Crystal  Space group  Case  Functional  Net magnetic moment [μB/atom]
Cs2RhCl5  P4/mmm  -  WC  0.02
Ni2MnFe  #123  -  HSE12  2.09
Ag2FeCuSb2O8  P-4  -  AM05  0.35
Hf2VS4Se2  #8  -  r2SCAN+D3(BJ)  0.12
Pt2FeCo  #44  -  r²SCAN  1.54
Ti2Ta2CoAl7  #44  (001) biaxial strain, ε = -1%  r²SCAN  0.10
Ru4Co2PdNi  Amm2  on the lattice of Fe4Co2PdNi  HSE  0.97
GdPd2Si2  #139  -  optPBE-vdW  1.40